Calculations on S_O near the amorphous HfO2/WS2 monolayer heterointerface (a-HfO2 side, 3.0 Å from interface 1, site with 3 Hf nearest neighbors) with HSE06+D3(BJ) (remark: one site in one model; one charge is only metastable; includes a wider rearrangement of the stack; not converged with the cell's size; this method missed its lab check) yield an E_t − E_V (+2/+1, ML WS2) of 2.10 eV, an E_CBM(monolayer WS2) − ε(+2/+1) of -0.03 eV, a (+2/+1) charge transition level above the a-HfO2 VBM of 3.38 eV and a thermodynamic transition level (+2/+1), energy below the conduction band minimum of amorphous HfO2 of 2.18 eV.